Computed values

Q: What does GGA-PBE give for ZrWGe2Si2 [Amm2] (in the WMoGe2Si2 lattice)?
A: The average distance from each atom to its closest neighbor is 2.656 Å and the ⟨d_NN⟩ (Zr site, 10-fold coordination) is 2.689 Å.

Task: estimate the GGA-PBEsol result for the Mn-Fe-Pt-Ni compound MnFe2Pt4Ni5 [P4mm] (ε = +3% along [001], all other strain components zero).
Answer: average distance from each atom to its closest neighbor 2.573 Å, shortest Pt–X distance (X in the first shell) 2.645 Å and largest Pt–ligand distance in the first coordination shell 2.698 Å